DFT results

r2SCAN with independent particles and HSE06's gap, at 589 nm gives Ca(SeCN)<sub>2</sub> (C2/c, monoclinic) (gap: HSE06, wavelength: 589, thickness: 500) a refractive index n at 589 nm (below the direct band gap) of 2.10 and an optical birefringence at λ = 589 nm (provided ħω is below the direct bandgap) of 0.583.